Computed values

Task: estimate the HSE06 ΔSCF on r²SCAN+rVV10 geometries result for a C atom (in C2H7HfO3; bonded to 3 H and O; one of 2 alike) of the adsorbed product of the step O-Hf(OMe)3* + H2O → O-Hf(OH)(OMe)2* + MeOH (earlier: Hf(OMe)4 monomer binds at O-H and loses OMe as MeOH) on (101) face of alpha-cristobalite SiO2 carrying 4.9 hydroxyls per square nanometre as single silanols (coverage 0.61 per nm²) (remark: not checked against measurements; the product may have lower forms).
Answer: C 1s core-level shift vs. C bonded to 3 H and O in gaseous hafnium tetramethoxide -0.07 eV

Q: What does PBEsol ΔSCF on r²SCAN+rVV10 geometries give for a C atom (bonded to 3 H and Si; one of 3 alike) of intact adsorbed SiMe3(NMe2) on HfO2 (amorphous, 6.7 surface OH per nm²) (coverage 0.84 per nm²) (remark: not checked against measurements; one small patch, and a learned potential made the glass)?
A: The ΔBE(C 1s) vs. C bonded to 3 H and 1 Si in Me3SiNMe2(g) is -0.71 eV.

Q: What does HSE06 ΔSCF on r²SCAN+rVV10 geometries give for a C atom (bonded to H and 2 C; one of 3 alike) of intact adsorbed RuCp2 on clean (10-10)-oriented AlN surface (coverage 1.08 per nm²) (remark: not checked against measurements; partly dissociated, with a bond stretched by over 18%)?
A: The core-level C 1s binding-energy shift (relative to C bonded to H, 2 C and Ru in gaseous RuCp2) is -0.48 eV.

Task: estimate the HSE06 ΔSCF on r²SCAN geometries result for C on Al's site in α-Al2O3 (R-3c) (charge -1, atom: C with 3 O at 1.50 Å and 1 Al at 2.10 Å, part of the defect) (remark: such values missed their lab check).
Answer: C 1s XPS chemical shift vs. C on the Al site (q = +1) -4.89 eV

Q: What does r²SCAN ΔSCF on HSE06 geometries give for an added C atom (bonded to 4 Si at 1.80 to 1.93 Å; 5.9 Å into the 4H-SiC from the interface at the C face (000-1) of 4H-SiC) at interstitial C (charge -2; 5.9 Å into the 4H-SiC from the interface at the C face (000-1) of 4H-SiC) in a stack of SiO2 on the {0001} faces of 4H-SiC (remark: atoms' shifts narrowly missed their lab check; one small model of the interface; includes a wider rearrangement of the stack; atoms move off their sites)?
A: The C 1s XPS chemical shift from the mean binding energy in the defect-free 4H-SiC interior is -1.50 eV.

Q: What does RPBE ΔSCF on r²SCAN+rVV10 geometries give for a C atom (in CH3Ga; bonded to 3 H and Ga) of reacted GaMe3 (split into CH3Ga (on Ru) and 2 × CH3 (on Ru)) on bare Ru(0001) (coverage 0.99 per nm²) (remark: not checked against measurements; other products may be lower)?
A: The C 1s CLS (ref.: C bonded to 3 H and Ga in GaMe3 gas, WF of adsorbate-free surface added) is -0.89 eV.

Task: estimate the RPBE ΔSCF on r²SCAN+rVV10 geometries result for a C atom (in C2H6N; bonded to 3 H and N; one of 2 alike) of the adsorbed product of the step SiMe3(NMe2) → SiMe3* + NMe2* on bare W(110) (coverage 0.88 per nm²) (remark: not checked against measurements; the product may have lower forms).
Answer: C 1s core-level shift vs. C bound to 3 H and N in gas-phase DMATMS after adding the work function of the adsorbate-free surface -1.11 eV

Q: What does r²SCAN ΔSCF on r²SCAN+rVV10 geometries give for a C atom (in C3H9Si; bonded to 3 H and Si; one of 3 alike) of the adsorbed product of the step O-H* + SiMe3(NMe2) → O-SiMe3* + HNMe2 on β-Si3N4(0001) with 6.0 OH and 6.0 NH per nm² (coverage 0.67 per nm²) (remark: not checked against measurements; the surface is metastable, as it has a lower form; the product may have lower forms)?
A: The ΔBE(C 1s) vs. C bonded to 3 H and 1 Si in Me3SiNMe2(g) is -0.05 eV, the initial-state contribution to the C 1s core-level shift relative to C bonded to 3 H and Si in gas-phase SiMe3(NMe2) is 0.78 eV and the final-state (relaxation) part of the C 1s binding-energy shift vs C bound to 3 H and one Si in gaseous (dimethylamino)trimethylsilane is -0.83 eV.

Task: estimate the r²SCAN ΔSCF on r²SCAN+rVV10 geometries result for a C atom (bonded to 2 H, O and C) of intact adsorbed BuOH on Mo(110)-(2×1) with 0.5 ML of O in threefold hollow sites (coverage 0.89 per nm²) (remark: not checked against measurements).
Answer: core-level C 1s binding-energy shift (relative to C bonded to 2 H, O and C in gaseous BuOH, after adding the adsorbate-free surface's work function) -0.39 eV, initial-state part of the C 1s shift (relative to C bonded to 2 H, O and C in gaseous BuOH, after adding the adsorbate-free surface's work function) 1.77 eV and final-state (screening) part of the C 1s shift (relative to C bonded to 2 H, O and C in gaseous BuOH, after adding the adsorbate-free surface's work function) -2.16 eV

Q: What does RPBE ΔSCF on r²SCAN+rVV10 geometries give for a C atom (in C4F2; bonded to F and C, and to N of the surface) of reacted hexafluorobutadiene (split into C4F2 (on N and Ta) and 4 × F (on Ta)) on clean (100) facet of the cubic polymorph of TaN (distorted structure) (coverage 0.65 per nm²) (remark: not checked against measurements; the thin slab distorts; the surface is metastable, as it has a lower form; the slab is probably too thin, so it may be 0.4 eV off; other products may be lower)?
A: The C 1s core-level shift (CLS) referenced to C with 2 F and one C as neighbors in the free C4F6 molecule, with the surface's pre-adsorption work function added is -5.97 eV.

Task: estimate the PBEsol ΔSCF on r²SCAN+rVV10 geometries result for a C atom (bonded to 2 H, C and Al; one of 3 alike) of intact adsorbed AlEt3 on Ir(111) with a quarter monolayer of O adsorbed at fcc hollows in a (2×2) pattern (coverage 0.98 per nm²) (remark: not checked against measurements; at best metastable, as a reacted form is lower).
Answer: core-level C 1s binding-energy shift (relative to C bonded to 2 H, C and Al in gaseous AlEt3, after adding the adsorbate-free surface's work function) -1.03 eV

Q: What does HSE06 ΔSCF on r²SCAN+rVV10 geometries give for a C atom (in C2H5; bonded to 2 H and C, and to Si of the surface) of reacted AlEt3 (split into C4H10AlCl (with Cl from the slab, with no bond to the surface) and C2H5 (on Si)) on Cl/Si(100)-(2×1) (1 ML, one Cl per dimer atom) (coverage 0.85 per nm²) (remark: not checked against measurements; other products may be lower)?
A: The carbon 1s core-electron binding energy shift (ΔCEBE) from C bonded to 2 H, C and Al in an isolated Al(C₂H₅)₃ molecule is -0.37 eV.